Calculated properties

Within GGA-PBEsol, TaMo [Cmmm] is found to have a unit-cell parameter a of 3.199 Å, a cell length b of 4.607 Å and a c lattice constant of 4.443 Å. Ca2PdCd [Amm2, no. 38] was studied in GGA-PBE, where its mean density of states in a window of roughly ±0.2 eV centred on E_F equals 0.588 states/eV per atom and its mean Fermi velocity ⟨v_F⟩ equals 4.861 10⁵ m/s. The (010) surface of PtNiGe2 [Pmc21] (6.0 Å film) was studied in GGA-PBEsol, where its mean density of states in a window of roughly ±0.2 eV centred on E_F equals 0.632 states/eV per atom. Within GGA-PBEsol, Ti3VO8 [C2/m] (remark: doubtful) is found to have a mean density of states in a window of roughly ±0.4 eV centred on E_F of 0.286 states/eV per atom and a spin polarization near the Fermi level of 83.26 %.